{"compound": "TlCuZn7Be7S16", "space_group": "R3m", "method": "r2SCAN meta-GGA", "magnetic moment per atom [μB/atom]": 0.0}
{"compound": "Hf4Ti2TlPbB10", "space_group": "Pmn21, No. 31", "method": "r2SCAN meta-GGA", "magnetic moment per atom [μB/atom]": 0.0}
{"compound": "K2VTe3O12", "space_group": "R-3m, No. 166", "method": "r2SCAN+rVV10", "remark": "the magnetic order is undecided", "magnetic moment per atom [μB/atom]": 0.1}
{"compound": "Ti4Pt2C2N", "space_group": "P-3m1", "method": "DFT (PBEsol)", "magnetic moment per atom [μB/atom]": 0.0}
{"compound": "Th2GeAs", "space_group": "R-3m, No. 166", "method": "r2SCAN meta-GGA", "magnetic moment per atom [μB/atom]": 0.0}
{"compound": "Ga2TiO5", "space_group": "P21/c", "method": "HSE06 hybrid DFT", "magnetic moment per atom [μB/atom]": 0.0}
{"compound": "NaBaBi", "space_group": "P-62m, No. 189", "method": "r2SCAN meta-GGA", "magnetic moment per atom [μB/atom]": 0.0}
{"compound": "WTeO6", "space_group": "Pn-3, No. 201", "method": "r2SCAN+U+rVV10", "magnetic moment per atom [μB/atom]": 0.0}
{"compound": "BiHgO2Cl", "space_group": "C2/c, No. 15", "method": "r2SCAN+D4", "magnetic moment per atom [μB/atom]": 0.0}
{"compound": "RaHo2Th(OH)12", "space_group": "P-6, No. 174", "method": "r2SCAN meta-GGA", "remark": "4f moments left out", "magnetic moment per atom [μB/atom]": 0.0}
{"compound": "ZnNbF6", "space_group": "R-3", "method": "r2SCANh", "remark": "the magnetic order is undecided", "magnetic moment per atom [μB/atom]": 0.0}
{"compound": "LiSiSe2", "space_group": "P2/m, No. 10", "method": "r2SCAN meta-GGA", "magnetic moment per atom [μB/atom]": 0.0}
{"compound": "aluminum antimonide", "method": "r2SCAN+rVV10", "magnetic moment per atom [μB/atom]": 0.0}
{"compound": "Pt9Al", "space_group": "P-62m, No. 189", "method": "r2SCAN meta-GGA", "magnetic moment per atom [μB/atom]": 0.0}
{"compound": "CaTiN2", "space_group": "Cmc21, No. 36", "method": "r2SCAN meta-GGA", "magnetic moment per atom [μB/atom]": 0.0}
{"compound": "HgIn2GaSnP5", "space_group": "C2221", "method": "r2SCAN+rVV10", "magnetic moment per atom [μB/atom]": 0.0}
{"compound": "Cs2InGaF6", "space_group": "Fm-3m", "method": "r2SCAN+rVV10", "magnetic moment per atom [μB/atom]": 0.0}
{"compound": "Ca5Te3", "space_group": "I4/mmm, No. 139", "method": "r2SCAN+rVV10", "remark": "the magnetic order is undecided", "magnetic moment per atom [μB/atom]": 0.0}
{"compound": "VMoC", "space_group": "Pca21", "method": "r2SCAN meta-GGA", "magnetic moment per atom [μB/atom]": 0.0}
{"compound": "copper monoselenide", "space_group": "P-3m1, No. 164", "method": "r2SCAN meta-GGA", "magnetic moment per atom [μB/atom]": 0.0}
{"compound": "Ba4PdPt3Si4", "space_group": "P-6m2, No. 187", "method": "r2SCAN meta-GGA", "magnetic moment per atom [μB/atom]": 0.0}
{"compound": "Cs2CaZnCl6", "space_group": "Fm-3m, No. 225", "method": "r2SCAN+rVV10", "magnetic moment per atom [μB/atom]": 0.0}
{"compound": "Au3Ti6N4", "space_group": "R3m, No. 160", "method": "r2SCAN meta-GGA", "remark": "the magnetic order is undecided", "magnetic moment per atom [μB/atom]": 0.0}
{"compound": "CsZn2AlTe4", "space_group": "C2221, No. 20", "method": "HSEsol", "magnetic moment per atom [μB/atom]": 0.0}
{"compound": "Ba3Ge4Te", "space_group": "R3c, No. 161", "method": "r2SCAN+rVV10", "magnetic moment per atom [μB/atom]": 0.0}
{"compound": "Ga4Ti7O16", "space_group": "R-3m, No. 166", "method": "r2SCAN meta-GGA", "remark": "the magnetic order is undecided", "magnetic moment per atom [μB/atom]": 0.0}
{"compound": "Pt5Si4", "space_group": "P21/m, No. 11", "method": "r2SCAN meta-GGA", "magnetic moment per atom [μB/atom]": 0.0}
{"compound": "Mo2SiS6", "space_group": "Cmm2, No. 35", "method": "r2SCAN+rVV10", "magnetic moment per atom [μB/atom]": 0.0}
{"compound": "Hf2ZnSbAs2", "space_group": "P-4m2, No. 115", "method": "DFT-LDA", "magnetic moment per atom [μB/atom]": 0.0}
{"compound": "dithallium telluride", "space_group": "P63/mmc, No. 194", "method": "r2SCAN+rVV10", "magnetic moment per atom [μB/atom]": 0.0}
{"compound": "ScWO4", "space_group": "Cmmm, No. 65", "method": "r2SCAN+U", "magnetic moment per atom [μB/atom]": 0.0}
{"compound": "Hf5Zr6N15", "space_group": "C2/m, No. 12", "method": "r2SCAN meta-GGA", "magnetic moment per atom [μB/atom]": 0.0}